Calculated properties

We ran PET-OMAD-S (machine-learned potential) on BaCuSr2 [P4mm, #99] and found that its softest optical mode frequency at q = 0 (negative if unstable) is 40.67 cm^-1.
When TiN [P-62m] is calculated with GFN1-xTB (tight binding), the softest optical mode frequency at q = 0 (negative if unstable) is 157.4 cm^-1.
When KAu2PSe4 [I222] is calculated with PBEsol, the softest optical mode frequency at q = 0 (negative if unstable) is 15.49 cm^-1.
We ran PBEsol on MgZnGeS4 [I-4] and found that its softest optical mode frequency at q = 0 (negative if unstable) is 101.0 cm^-1, its direction-averaged optical dielectric constant is 5.812, its zero-frequency electronic refractive index (directional average) is 2.411 and its n_e − n_o is 0.093.
When As2SSe2 [R-3m, #166] ((0001)-plane biaxial strain: +3%) is calculated with rVV10, the softest optical mode frequency at q = 0 (negative if unstable) is -68.42 cm^-1.
We ran HSE06 on LiNi2P2 [I4/mmm, #139] ((001) biaxial strain, ε_∥ = +4.5%, ε_⊥ = 0) and found that its softest optical mode frequency at q = 0 (negative if unstable) is 121.2 cm^-1.
When La3AuGa2 [P4/mmm] (-1.5% biaxial strain in the (001) plane) is calculated with r²SCAN, the softest optical mode frequency at q = 0 (negative if unstable) is 46.92 cm^-1.
We ran PET-MAD-S 1.6 (machine-learned potential) on AlAs7Ga5In [R3m, #160] and found that its softest optical mode frequency at q = 0 (negative if unstable) is 31.22 cm^-1.
We ran HSE06 on AuBaGaSr [R3m, #160] and found that its softest optical mode frequency at q = 0 (negative if unstable) is 59.61 cm^-1.
We ran AM05 on AgF6Na [R-3m, #166] (at 1.5 GPa) and found that its softest optical mode frequency at q = 0 (negative if unstable) is -61.37 cm^-1.
We ran PBEsol on ordered BaRhSi1.5Ge1.5 [C2, #5] (under uniaxial strain of -2.25% in the [001] direction) and found that its softest optical mode frequency at q = 0 (negative if unstable) is 85.20 cm^-1.
When Br3CsGe [Pnma, #62] is calculated with PET-OMat-S (machine-learned potential), the softest optical mode frequency at q = 0 (negative if unstable) is -66.72 cm^-1.
When InPd [Pm-3m, #221] (under uniaxial strain of +2.25% in the [111] direction) is calculated with MACE-MPA-0 (machine-learned potential), the softest optical mode frequency at q = 0 (negative if unstable) is 114.8 cm^-1.
When S4Sb2Si [R-3m, #166] is calculated with rev-vdW-DF2, the softest optical mode frequency at q = 0 (negative if unstable) is -70.88 cm^-1.
We ran r²SCAN on MgNa2Te4Zr [P2/m, #10] and found that its softest optical mode frequency at q = 0 (negative if unstable) is 39.78 cm^-1.
When CaCoMnP2 [I-4m2, #119] is calculated with PET-OMat-S (machine-learned potential), the softest optical mode frequency at q = 0 (negative if unstable) is 181.8 cm^-1.
When Cu2PS4 [I-42m, #121] ((001)-plane biaxial strain: -1.2%) is calculated with SevenNet-l3i5 (machine-learned potential), the softest optical mode frequency at q = 0 (negative if unstable) is 67.80 cm^-1.
When AlBi2CrO6 [R3, #146] (constrained to the Bi2CrGaO6 lattice) is calculated with r²SCAN, the softest optical mode frequency at q = 0 (negative if unstable) is 72.84 cm^-1.
When CSi5 [P3m1, #156] ((0001)-plane biaxial strain: +1.6%) is calculated with HSE06, the softest optical mode frequency at q = 0 (negative if unstable) is 109.2 cm^-1.
We ran PET-OMat-S (machine-learned potential) on CdLiPTe4 [I-4, #82] (under uniaxial strain of -0.8% in the [110] direction) and found that its softest optical mode frequency at q = 0 (negative if unstable) is 18.68 cm^-1.
When Br5N2P [P1, #1] is calculated with rev-vdW-DF2, the softest optical mode frequency at q = 0 (negative if unstable) is 37.83 cm^-1.
When NaAgO2 [C2/c] is calculated with SevenNet-l3i5+D3(BJ) (machine-learned potential), the softest optical mode frequency at q = 0 (negative if unstable) is 103.9 cm^-1.
We ran HSEsol on Cu2GeTi [P4/mmm, #123] and found that its softest optical mode frequency at q = 0 (negative if unstable) is 107.3 cm^-1.
We ran WC on AuBaCaSb [F-43m, #216] and found that its softest optical mode frequency at q = 0 (negative if unstable) is 45.40 cm^-1.